Computed values

Q: What does HSE give for BiTh<sub>2</sub>TaO<sub>8</sub> [I-42m, tetragonal]?
A: The calculated band gap is 4.39 eV.

Q: What does DD-r2SCANH with spin-orbit coupling give for Rb<sub>2</sub>Cu<sub>2</sub>ZrTe<sub>4</sub> [C222, orthorhombic]?
A: The calculated band gap is 2.19 eV.

Task: estimate the DD-RSH-CAM result for Dy2Hf2O7 [Fd-3m] (remark: 4f levels left out).
Answer: calculated band gap 5.89 eV

Task: estimate the optB86b-vdW result for CuBeTe<sub>2</sub> [R3m, rhombohedral].
Answer: calculated band gap 0.00 eV